Simulation summary

compound	space group	system	theory	remark	work function [eV]
La3N2S	P-3m1	(11-20) surface, 3.8 Å film	r2SCAN+SOC	-	2.55
Rh2Ga2Ge (10-10) surface	P-3m1, trigonal	3.6 Å film	r²SCAN	doubtful	4.54
Y2SiSe (1 0 1) surface	I41/amd, tetragonal	10.3 Å film	r²SCAN	-	3.34
Sc4Pt2Ag (0001) surface	R-3m, rhombohedral	22.2 Å film	LDA	-	2.12